Simulation summary

[DFT (PBEsol)] In3GaAl4P8 in P3m1, #156, Zn replacing Ga, 1/4 substitution: substitution energy E_sub = 0.82 eV
[DFT (PBEsol)] stannite Cu2CdSnS4 in I-42m, Co substituting for Sn, 1 in 4: substitution energy E_sub = 1.02 eV